Q: What does DFT (r2SCAN) give for BN (F-43m) (in tension along [100], other stresses relaxed) (remark: not checked against measurements; approximate; only a few wavevectors were tested)?
A: The true stress at the first instability (an elastic one) is 155.7 GPa and the engineering tensile strain at the first instability is 25.2 %.